First-principles data

According to PBEsol+U, Pb2FeNbO6 (#25) (spins ferromagnetic) has a largest local spin magnetic moment μ_spin of 4.143 Bohr magnetons. Experiment gives PbFe0.5Nb0.5O3 (alloy, rhombohedral perovskite, R3) an ordered moment of 0.8 μB (polycrystal, for Fe, 77 K, neutron diffraction). According to GFN1-xTB (tight binding), hexagonal-diamond Ge has a minimum optical phonon frequency ω_min at the Γ point (imaginary modes negative) of 49.34 cm^-1. At the GGA-PBEsol level, Sn2Si3C5 (R3m) shows an effective mass of electrons of 0.31 m_e. At the r2SCAN+rVV10 level, MgAl2HfO6 (#123) (remark: without LO-TO splitting) shows a top zone-centre optical mode of 896 cm^-1.